Computed values

B at the Σ3 (111)[1-10] symmetric tilt grain boundary (coherent twin) in fcc Cu, interstitial, 1.51 solute atoms per nm² by r2SCAN (remark: the solute's site lies off the boundary plane) => shortest boron-copper distance 1.94 Å, Bader charge qB of the B impurity -0.25 e, expansion normal to the boundary relative to the clean boundary 0.09 Å